DFT results

crystal	space group	system	functional	remark	result
Y2Sc2Ge2N	I4/mmm	-	DFT-PBEsol	-	formation energy -1.28 eV atom⁻¹
trigonal CaMg5P4	P-3m1	-	vdW-DF3-opt2	-	CBM effective mass 0.44 m_0
tetragonal GeLi2RaSe4	I-42m	-	DFT (r2SCAN)	-	lowest optical-branch frequency at the BZ center (negative for an imaginary mode) 55.82 cm-1
half-Heusler NiSbY	-	-	hybrid DFT (HSE06)	-	calculated band gap Eg 0.48 eV
MnFe2Ni	I4/mmm	-	MEAM (force field)	without LO-TO splitting	highest-frequency Γ mode without LO–TO splitting 250 cm-1
tetragonal Hf3Pd2Zn	P4mm	-	MGGAC	-	D(E) averaged from about 0.2 eV below to about 0.2 eV above EF 0.771 states/eV per atom
cubic CoGaPdTi	F-43m	-	hybrid DFT (HSE06)	-	formation energy -0.75 eV atom⁻¹
trigonal AsO6PbV	P312	-	DFT-PBEsol	-	V/N 12.7 Å3/atom
monoclinic Ge4Mg2SSe3Te2	Cm	-	DFT-PBEsol	-	orientationally averaged effective hole mass (harmonic average) 0.661 m_0; polycrystalline shear modulus in the Voigt-Reuss-Hill approximation 25.23 GPa; modulus of elasticity (Hill average) 63.69 GPa; highest Γ-point phonon frequency of the simulation cell 256.1 cm-1; Poisson's ratio (Voigt–Reuss–Hill average) 0.262; longitudinal wave speed cL in a polycrystal 3.852 km s⁻¹
tetragonal GeN2Na2	I4/mmm	-	DFT-PBEsol	without LO-TO splitting	highest-frequency Γ mode without LO–TO splitting 956 cm-1
tetragonal BeS2Zn	I-42d	-	PET-MAD-S 1.6 (machine-learned potential)	-	elastic stiffness coefficient c44 64.38 GPa; Poisson's ratio (Voigt–Reuss–Hill average) 0.256; longitudinal wave speed cL in a polycrystal 6.565 km s⁻¹; aggregate shear-wave velocity VS 3.760 km s⁻¹; Debye temperature ΘD from the average sound velocity 485.2 K
Ti2CoGa	F-43m	-	SevenNet-l3i5 (machine-learned potential)	-	V/N 14.2 Å3/atom
tetragonal Ag4InSn	P4/mmm	-	DFT (r2SCAN)	-	V/N 19.5 Å3/atom
tetragonal AgCu2Mo	P4/mmm	-	DFT (r2SCAN)	-	ρab (phonon-limited, 300 K) 10.94 micro-ohm cm; ρph(300 K) along c 25.45 micro-ohm cm; e-ph coupling constant 0.420; 300 K electron mean free path 9.040 nm
monoclinic Cu2In2S2Se3Zn	Cm	-	hybrid DFT (HSE06)	-	calculated band gap Eg 1.10 eV
monoclinic HfPd10Ta	C2/m	-	DFT (r2SCAN)	-	V/N 15.4 Å3/atom
SrSnZnSb2	Cmc21	-	DFT-PBEsol	-	mass density 6.095 g cm⁻³; average nearest-neighbor distance ⟨dNN⟩ 2.906 angstrom; Sr-site bond length averaged over the 11 nearest neighbours 3.531 angstrom
trigonal Pt3Si2	P-3m1	-	hybrid DFT (HSE06)	doubtful: it includes the strain energy of another functional's geometry	formation energy -0.63 eV atom⁻¹
tetragonal AuIn2Ni	P4/mmm	at a pressure of 10 GPa	DFT-PBEsol	-	V/N 16.0 Å3/atom
orthorhombic CdMgO4Zn2	Pmm2	-	B1WC	-	calculated band gap Eg 2.00 eV
hexagonal AgCo3Mo2	P-6m2	-	DFT (r2SCAN)	-	lowest optical-branch frequency at the BZ center (negative for an imaginary mode) 53.60 cm-1
trigonal Si3Sn	P-3m1	-	DFT (LDA)	without LO-TO splitting	highest-frequency Γ mode without LO–TO splitting 479 cm-1
cubic AlInLaY	F-43m	-	PET-MAD-S 1.6 (machine-learned potential)	-	lowest optical-branch frequency at the BZ center (negative for an imaginary mode) 108.6 cm-1
trigonal CuMgP2Sc	P3m1	-	PET-MAD-S 1.6 (machine-learned potential)	-	lowest optical-branch frequency at the BZ center (negative for an imaginary mode) 88.16 cm-1